Simulation summary

* WGeSi [#8]: PW91 calculated Eg 0.00 eV
* NiRhAl₂ [#123]: GGA-PBEsol calculated Eg 0.00 eV
* ordered In₀.₂Ga₀.₂Al₀.₆P [#44], using the InGaAl₃As₅ cell parameters: revPBE+D3(BJ) calculated Eg 1.33 eV
* SbInNi₂O₆ [#146], (0001)-plane biaxial strain: +3%: HSE03 calculated Eg 2.20 eV